When the Ta interstitial (Ta$_\text{i}$) in β-carborundum is calculated with DFT-r2SCAN (remark: the spin is unsure; a lower state may be missing), the m$_{loc}$(Ta), q = +2, PAW-sphere projection is 0.24 μ_B and the m$_{loc}$(Ta), q = 0, PAW-sphere projection is 0.25 μ_B.